Computed values

| compound | space group | system | theory | remark | initial-state Hf 4f BE shift vs. pristine bulk (one atom, 2.2 Å from defect center) [eV] | initial-state Hf 4f BE shift vs. pristine bulk (one atom, 2.6 Å from defect center) [eV] | initial-state Hf 4f BE shift vs. pristine bulk (one atom, 3.0 Å from defect center) [eV] | initial-state Hf 4f BE shift vs. pristine bulk (one atom, 3.1 Å from defect center) [eV] | initial-state Hf 4f BE shift vs. pristine bulk (one atom, 3.5 Å from defect center) [eV] |
|---|---|---|---|---|---|---|---|---|---|
| monoclinic HfO2 | P21/c | C on O's site next to N on O's site, charge +3, on the O site with 3 Hf at 2.04 to 2.14 Å | r2SCAN meta-GGA | such values missed their lab check, which had only other elements; the frozen core may make Hf's shifts 10 to 20% too large | 0.99 | 0.64 | 0.80 | 0.92 | 0.79 |